Compound, System, Theory, Smallest separation between chlorine in the molecule and hydrogen in the sheet [Å], Cl-H bond length in the molecule [Å], Displacement of the most displaced sheet atom [Å], Total spin magnetic moment [μ_B]
one HCl molecule on free-standing monolayer h-BN with a ten-atom hole (two fused rings) whose 8 rim atoms each carry one H, "the relaxed defect's two sides differ, and one is called the upper, in its physisorption well on the way out below", r2SCAN+rVV10, 2.76, 1.289, 0.53, 0.00